| Compound | Symmetry | Case | Theory | Remark | Result |
|---|---|---|---|---|---|
| a free-standing (001) film of 6 cation layers cut from polar orthorhombic (Pca21) ZrO2 | - | polar axis c, 1×2 cell, with 2 × (OH⁻ added on the positive face and H⁺ added on the negative face), doped with 1 Mg for Zr and 1 O vacancy per 53 Å² cell, dopants in the outermost cation layer at the polarization's negative face | r²SCAN+rVV10 | not checked against measurements | mean effective coordination number (ECoN) of Mg 4.9; average length of the bonds formed by magnesium 2.073 angstrom; mean Mg Bader charge 1.70 e; minimum Mg–oxygen vacancy separation 2.22 angstrom; mean change in the vectors of bonds distant from the dopant sites 0.01 angstrom |
| reaction Rh(cod)(Cp)* + O* → Rh(cyclo[CCHCHCHCH])(cod)* + OH* on Rh(100) | - | cod: 1,5-cyclooctadiene | r²SCAN+rVV10//rev-vdW-DF2 | this method puts whole depositions too far uphill; an adsorbate's ring lies on the surface, and has nearly left its metal | energy of reaction with all species adsorbed separately -2.50 eV |
| the aqueous cleavage of the Si-N bond of Si(NHSiH3)2(NH2)-NHSiH3 (a cluster model of silicon nitride) by F⁻ with NH4⁺ | - | 3 further explicit waters, etchant at 1 mol/L, its parts already together, associative path | ωB97M-V/SMD//B3LYP-D4 | this method missed its lab check; probably overstates the barrier, as another protonated group would leave first; ωB97M-V's Si-N barriers are far below those from measured etch rates | electronic part (gas phase) of the Gibbs activation barrier at 25 °C 100.6 kJ/mol; continuum solvation term of the activation Gibbs energy ΔG‡ at 25 °C -34.4 kJ/mol; zero-point energy contribution to the Gibbs free energy of activation at 25 °C -11.6 kJ/mol; ΔH$_{therm}$ contribution to ΔG‡(25 °C) -2.8 kJ/mol; entropic contribution (−TΔS‡) to the Gibbs free energy of activation at 25 °C 5.9 kJ/mol |
| atomic O adsorbed on Hf/N-terminated HfN(100) | - | - | rev-vdW-DF2 | - | minimum bond length from adsorbed-species oxygen to surface hafnium 1.80 angstrom |
| transition state in the aqueous cleavage of the Si-O bond of Si(CH3)2(OH)-OSi(OH)3 (a cluster model of a low-k organosilicate) by HF with H3O⁺ | - | 3 further explicit waters, etchant at 1 mol/L, its parts already together, direct path with no adduct; at this point: Si-F forms, Si-O breaks and 3 H transfers | B3LYP-D4/C-PCM | - | modulus of the imaginary frequency ω$_{i}$ 352 cm⁻¹ |
| GaN (P63mc) with Sn on 6.25% of the N sites (2.7×10²¹ cm⁻³) | - | periodic array of neutral dopants, at the undoped r2SCAN lattice, no spin-orbit coupling | HSE06 on r²SCAN geometries | not checked against measurements | calculated mean energy of the lowest majority-spin Sn p level in the gap (above the valence band edge) 1.07 eV; calculated bottom of the lowest majority-spin Sn p level in the gap (above the valence band edge) 1.06 eV; calculated top of the lowest majority-spin Sn p level in the gap (above the valence band edge) 1.08 eV; filling of the lowest majority-spin Sn p level in the gap 100 %; share on Sn of the lowest majority-spin Sn p level in the gap 38 % |
| reaction Al(CH3)3* → Al(CH3)2* + CH3* on Al-terminated RuAl(100) precovered with 1.9 dmbd per nm² | - | 1.61 nm² cell, dmbd: 2,3-dimethylbutadiene | rev-vdW-DF2 | this method missed its lab check on clean surfaces' barriers; the program warned about an electronic state | E$_{a}$,rev (from separately adsorbed products) 1.27 eV |
| amorphous oxide of In and Ga in the atomic ratio 1:5 | - | O atom (of a hydroxyl; neighbours Ga at 1.89 Å (which has 4 O), Ga at 2.03 Å (6 O); H at 0.974 Å; 0.97 Å from the defect) at interstitial H (charge +1; as a hydroxyl; nearest metals Ga at 2.3 Å, Ga at 2.5 Å, Ga at 2.5 Å, Ga at 2.7 Å and Ga at 3.2 Å), spectral broadening 1 eV, measured ZnO peak used as the energy calibration standard | r²SCAN with half a core hole | such values missed their lab check; a learned potential made the glass | leading-edge position of the O K-edge XAS at σ$_{abs}$ = 0.25 Mb 534.65 eV; normalized first moment of the O K-edge XAS spectrum over 528–548 eV 540.47 eV; O K-edge XANES peak energy (peak 1 of 3) 538.0 eV; E$_{peak}$ (O K-edge XAS, 2nd of 3 peaks) 540.7 eV; energy of the 3rd of 3 absorption maxima at the oxygen K edge 543.7 eV |
| aniline adsorbed on α-cristobalite SiO2(101) with 4.9 Cl per nm² | - | molecular adsorbate, areal density 0.61 nm⁻² | r²SCAN+rVV10 | - | surface deformation energy 0.03 eV; distortion energy of the adsorbate, E$_{dist}$,ads 0.00 eV; interaction energy of the deformed adsorbate and surface -0.45 eV; nonlocal dispersion contribution to the adsorption energy -0.28 eV |
| Si dangling bond (three O back bonds) near the SiO$_{2}$/Si(001) interface (model 2) | - | 2.6 Å into the amorphous SiO2 from interface 1, total charge 0, reaction: Si-Cl + H2O → Si-OH + HCl | HISS | one path at one site in one model; not checked against measurements | activation energy of the forward reaction 1.07 eV; activation energy for the reverse reaction, E$_{a}$,r 1.46 eV; energy change of the reaction (products minus reactants) -0.39 eV |
| magnesium monoxide | Fm-3m | Ga$_\text{Mg}$-V$_\text{Mg}$ complex, charge +2, spin 3/2, about C2v symmetry, nucleus: Mg with 6 O at 2.03 to 2.20 Å, 4.78 Å from the atom with the most spin, mean of 2 alike | PBEsol on HSE06 geometries | the isotropic part lacks core polarization | isotropic part of the ²⁵Mg hyperfine tensor 0.81 MHz; anisotropic ²⁵Mg hyperfine coupling constant b (A∥ = a + 2b) -0.16 MHz |
| gas-phase abstraction by Cl from Ir(N,N'-dimethylacetamidinate)(CO)$_{2}$, giving Ir(CH$_{3}$NC(CH$_{3}$)NCH$_{2}$)(CO)$_{2}$ + HCl | - | Me-amd: N,N'-dimethylacetamidinate | PBE0-D3(BJ)//ωB97X-D3(BJ) | the same calculation in ωB97M-V missed its lab check on activation energies | ΔH‡ (298 K, doublet path, vs. separated reactants) -69.2 kJ/mol |
| niobium trialuminide | I4/mmm | vacancy-assisted Os migration, substitutional on the Al site, paired with an Al vacancy, chemical potentials limited by the elemental phases or spontaneous vacancy formation, competing compounds neglected | PBEsol on r²SCAN geometries | the same calculation in r2SCAN missed its lab check; diffusion in real samples may be far faster | Q with thermal equilibrium vacancies (Nb-rich limit) 2.87 eV; Q with thermal equilibrium vacancies (Al-rich limit) 3.44 eV |
| B4 zinc monoxide | - | Mn$_\text{Zn}$ defect, defect conc. 1E20/cm³, zero charge, 5 unpaired e⁻ | r²SCAN + T-matrix and Boltzmann transport | this method missed its lab check; leaves out scattering by the defect's spin or reorientation; the longest shear waves are probably too slow | mode-averaged phonon-defect scattering rate at ν = 0.5 THz 0.0075 ns⁻¹; mode-averaged phonon-defect scattering rate at ν = 1 THz 0.089 ns⁻¹ |
| otherwise clean Si(001)-2×1 with rebonded SB steps | - | reaction PH2* → PH* + H* (decomposition of an adsorbed fragment; the group's H moves to a surface Si atom that is three or more bonds from its site, and its P atom bonds to a surface Si atom that is bonded to its site) at two neighbouring rebonded atoms at a step's foot (Si-PH2 and Si-H), 4.73 nm² cell | r²SCAN+rVV10 | a bare dimer is flat rather than buckled in some state; the steps were kept buckled, though a level form with spins is lower in some methods | zero-point correction to the activation barrier -0.12 eV; ZPE(final state) − ZPE(initial state) 0.01 eV |
| ordered AlSb$_{0.75}$As$_{0.25}$ | P-43m | C$_\text{Al}$ defect, atomically ordered alloy | r²SCAN+rVV10 | - | minimum C–As interatomic distance in charge state 0 2.26 angstrom; carbon displacement from the lattice site in the 0 charge state 0.06 angstrom; minimum C–Sb interatomic distance in charge state -1 2.29 angstrom; carbon displacement from the lattice site in the -1 charge state 0.17 angstrom |
| diffusion of the N self-interstitial along the (0001) twin boundary in WC-type TaN | - | - | RPBE | not checked against measurements | migration energy barrier in the [11-20] direction 2.06 eV; migration energy barrier in the [-1100] direction 2.06 eV; lowest-direction migration energy relative to bulk -0.36 eV; migration barrier in the easiest direction minus the bulk's, plus the segregation energy -0.23 eV |
| the aqueous oxidation of the Si-Sb bond of SiH2(OH)-SbH2 (a cluster model of antimony-doped silicon) by peracetic acid | - | 3 further explicit waters, etchant at 1 mol/L, multistep oxidation | ωB97M-V/C-PCM//B3LYP-D4 | this method missed its lab check | log10 k (Eyring, per bond, k in s⁻¹, 25 °C, 1 M etchant) -3.8 |
| Si$_{3}$H$_{8}$(ads) → SiH$_{3}$SiH$_{2}$(ads) + SiH$_{3}$(ads) on the Si-terminated (111) surface of CoSi$_{2}$ at a CO precoverage of 3.6 nm⁻² | - | simulation cell of 1.12 nm² in the surface plane | optB88-vdW//rev-vdW-DF2 | not checked against measurements; an adsorbed state may be short-lived | energy of reaction with all species adsorbed separately -0.68 eV |
| bilayer of MoSiGeN4 (N-Si-N-Mo-N-Ge-N from the bottom) in AbBcBbA AbBcBbA stacking | - | site letters run upward through the stack, cations lowercase and anions uppercase | LDA | not checked against measurements | ΔE relative to AbBcBbA BcCaCcB stacking 43.79 meV per unit cell; vertical distance between the nearest atomic planes of adjacent layers 3.578 angstrom; ΔV (top vacuum − bottom vacuum) -1029.6 mV |
| amorphous oxide of In and Ga in the atomic ratio 2:1 | - | metal with a share of the trapped electrons at interstitial H (charge -1; with two electrons trapped on metals) | HSE06 on r²SCAN geometries | such values missed their lab check, which had only other elements; a learned potential made the glass; some sites may ionize in a larger cell; some sites aren't minima in HSE06; some sites include a lasting rearrangement of the glass; most sites are probably less stable than at charge +1 | ¹¹⁵In C_Q magnitude (mean of 48 In sites) 288 MHz; lower end of the range of ¹¹⁵In C_Q magnitudes at 48 indium sites 65 MHz; unsigned quadrupolar coupling C_Q of the ¹¹⁵In nucleus, greatest value among 48 sites where the species is In 500 MHz; ¹¹⁵In C_Q magnitude std. dev. (1σ, 48 In sites) 102 MHz; mean absolute ¹¹⁵In NQCC (C_Q) for the 8 sites with 3 O in the first coordination shell 335 MHz; mean absolute ¹¹⁵In NQCC (C_Q) for the 27 sites with 4 O in the first coordination shell 292 MHz |
| amorphous Ga-Zn oxide (Ga:Zn = 1:2) | - | Zn atom (bonded to 4 O; 2.37 Å from the defect) at an O vacancy holding two H (charge +2; as one H on metal and a hydroxyl; the missing O was bonded to 2 Ga and 1 Zn; nearest metals Ga at 1.9 Å, Ga at 1.9 Å, Ga at 2.9 Å, Zn at 3.0 Å and Zn at 3.3 Å) | HSE06 on r²SCAN geometries | such values missed their lab check; a learned potential made the glass | C_Q(⁶⁷Zn) -16.5 MHz |
| the gas-phase silylation SiH2I2 + SiHCl3 → SiH2ISiCl3 + HI | - | - | r²SCAN-D4//ωB97X-D3(BJ) | not checked against measurements | activation enthalpy at 298 K relative to the separated reactants on the singlet surface 207.3 kJ/mol |
| otherwise clean AlAs(110) | - | reaction Cl* + H* → HCl(g) (recombinative desorption) at two bonded surface atoms (Al-Cl and As-H), 1.36 nm² cell | r²SCAN+rVV10 | its k-points omit Γ, so the gap may be too wide | position of the reacted slab's lowest empty electronic state relative to E$_{vac}$ after release of any product gas -3.96 eV |